Computed values

Formula  Symmetry  System  Theory  Remark  Result
AlH2(N(CH3)3)* → AlH2* + N(CH3)3* on the Al-terminated Al3Ta(110) surface  -  -  rev-vdW-DF2  this method puts whole depositions too far uphill  ΔrE for separately adsorbed species 0.12 eV
amorphous phase of InGaZnO4 (3 K/ps quench)  -  12 O atoms (those within 4 Å of the defect) at an O vacancy holding one H (charge -1; as H on metal; the missing O was bonded to 1 Ga and 2 Zn; nearest metals Ga at 1.8 Å, Zn at 2.0 Å, Zn at 2.7 Å, Ga at 3.0 Å and Ga at 3.3 Å)  r2SCAN  not checked against measurements; a learned potential made the glass; metals trap two of the electrons, and in HSE06 such forms are almost never as stable as charge +1; includes a lasting rearrangement of the glass; without the cell's charged background, about 0.2 eV higher per unit of positive charge  mean initial-state O 1s core-level shift (CLS) in binding energy vs. the same atoms without the defect -0.16 eV
gas-phase dissociation NiCl2(thf)⁻ → NiCl(thf)⁻ (as loosely held pieces) + Cl  -  thf: tetrahydrofuran  ωB97M-V//ωB97X-D3(BJ)  not checked against measurements; a ground state's spin is unsure  ΔE of dissociation at 0 K 5.20 eV
AlMe2Cl adsorbed on Si(100)-(2×1), with one NH2 and one H on each dimer, and every NH2 on the same side of the row  -  0.85 intact molecules per nm²  r2SCAN+rVV10  not checked against measurements  ΔE_ads relative to ½ [Al(CH3)2Cl]2(g) -0.91 eV
ordered Hf0.5Zr0.5O2  P2_1, No. 4  Ti incorporated on the Zr sublattice, atomically ordered alloy  r2SCAN with HSE06 band edges  this method missed its lab check on levels  zero-phonon energy for hole capture at a centre of charge -1 3.97 eV; Franck–Condon shift for hole capture at charge -1 0.85 eV; average phonon energy for hole capture in charge state -1 68 meV; Huang–Rhys factor (lower bound) for hole capture in the -1 charge state 12.5; crossing-point barrier for nonradiative multiphonon hole capture by the center in charge state -1 2.86 eV; emission linewidth at 300 K for hole capture by the -1 charge state 0.61 eV
SiH3Cl(ads) on NiSi(111) (Ni/Si-terminated, precovered with Cp at 1.9 × 10¹⁴ cm⁻²)  -  1.54 nm² surface supercell  RPBE//rev-vdW-DF2  the same calculation in rev-vdW-DF2 missed its lab check on clean surfaces; an adsorbed state may be short-lived; the clean surface's cell may differ in width  adsorption energy penalty vs. the clean surface (positive = weaker binding) -0.09 eV
PHCl⁺ + Cl + 2e⁻ channel in electron ionization of gaseous PHCl2  -  -  B2GP-PLYP-D3(BJ)//ωB97X-D3(BJ)  not checked against measurements  thermochemical onset at 0 K 12.30 eV
the gas-phase dissociative ionization e⁻ + GaF(OH) → GaF + OH⁺ + 2 e⁻  -  -  CCSD(T)//ωB97X-D3(BJ)  not checked against measurements  thermochemical onset at 0 K 14.83 eV
wurtzite Al0.67Sc0.33N containing 2.08 at.% lanthanum relative to total cations  -  no applied stress, one quasirandom Al31Sc16LaN48 supercell, single-domain homogeneous reversal by way of the h-BN-type structure  r2SCAN  the same calculation in r2SCAN+rVV10 missed its lab check; real films switch at far lower fields  ideal coercive field from the steepest point of the switching energy profile, forward 15.4 MV/cm; intrinsic coercive field from max. dE/dP along the path, backward switching 15.7 MV/cm
surface decomposition of AlH(CH3)2I* to Al(CH3)2I* + H* on the Al termination of θ-CuAl2(001)  -  -  r2SCAN+rVV10//rev-vdW-DF2  this method puts whole depositions too far uphill  ΔrE for separately adsorbed species 0.18 eV
aqueous conversion of [Fe(C4H4O6)(H2O)4]⁺ (octahedral, sextet, ligand bound by 1 alcohol O and 1 carboxyl O, protonated at alcohol O and carboxyl O) to [Fe(C4H4O6)(H2O)3]⁺ (octahedral, sextet, ligand bound by 1 alcohol OH and 2 carboxyl O, protonated at alcohol O and coordinated alcohol O)  -  balanced by liquid water; ligand, in any protonation state: L-tartrate  ωB97M-V/SMD//B3LYP-D4 with no outer waters  not checked against measurements  Gibbs energy change under standard-state conditions at 25 °C 6.9 kJ mol⁻¹
diamond-cubic Ge  -  lattice vacancy paired with F at an interstitial site, at the measured lattice, charge -2, spin 1/2, about C1 symmetry, nucleus: Ge with 3 Ge at 2.47 to 2.54 Å and 1 F at 2.75 Å, 3.24 Å from the atom with the most spin  PBEsol on HSE06 geometries  probably depends on the cell's size; sensitive to the k-mesh  integrated spin magnetization in the atom's Voronoi volume 0.112 electrons